First-principles data

Task: estimate the r²SCAN+rVV10 result for C17H13CuIN3S (P-1).
Answer: mean Bader charge (N) -1.32 e, mean Bader charge (H) 0.11 e, mean Bader charge (Cu) 0.59 e, mean Bader charge (C) 0.15 e, mean Bader charge (S) -0.12 e and mean Bader charge (I) -0.61 e